Simulation summary

tetragonal WMn3Pd12 [P4/mmm]
functional: r2SCAN
mean Bader basin volume V_Bader of W: 13.7 Å3
mean Bader basin volume V_Bader of Mn: 11.0 Å3
mean Bader basin volume V_Bader of Pd: 15.9 Å3

monoclinic ZrW2O8 [C2/m]
functional: r2SCAN+rVV10
m_e* (DOS): 1.6 m₀
effective density of states in the conduction band at room temperature: 5.3e+19 per cm³
energy separation to the next conduction band: 0.04 eV
valence-band hole effective mass: 2.3 m₀
effective hole mass for density of states calculations: 3.6 m₀
effective density of states in the valence band at room temperature: 1.7e+20 per cm³

C10H4Br2N4S4 [P21/c]
functional: r2SCAN+rVV10
EFG V_zz (Br): 78.6 ×10²¹ V/m²
Br-site field-gradient asymmetry parameter: 0.05
abs(C_Q) for Br: 587 MHz
highest Br NQR frequency: 294 MHz

tetragonal YCuAl3 [I4mm]
functional: r2SCAN
wavelength of the dip in R(λ): 410 nm
reflectivity at the dip wavelength: 56 %

SrCd2P2 [P-3m1]
functional: r2SCAN
hull distance: 0.0 meV/atom
E_coh: 2.89 eV/atom
mass per unit volume: 5.18 g/cm3

LaBiSe [P4/nmm]
functional: r2SCAN+rVV10
wavelength of the dip in R(λ): 490 nm
reflectivity at the dip wavelength: 31 %

monoclinic Na2OsO5(O2) [P21]
functional: r2SCAN
ΔH_f: -1.10 eV/atom

ScMg [Pmmn]
functional: r2SCAN
product of resistivity and electron mean free path along the least favourable axis: 28.8 ×10⁻¹⁶ Ω m²
spin polarisation of the current: -11 %